[DD-PBE0 on HSE06 geometries] bixbyite Y2O3, Ca(Y)-Al(Y) associate, charge 0, spin 1/2, on the Y site with 6 O at a mean 2.28 Å and the Y site with 6 O at a mean 2.28 Å, about C1 symmetry, nucleus: Y with 6 O at 2.23 to 2.38 Å, 2.28 Å from the atom with the most spin (remark: a lower, rearranged state exists; the isotropic part lacks core polarization): isotropic ⁸⁹Y hyperfine coupling a = 6.86 MHz, axial ⁸⁹Y hyperfine coupling b (A∥ = a + 2b) = 0.10 MHz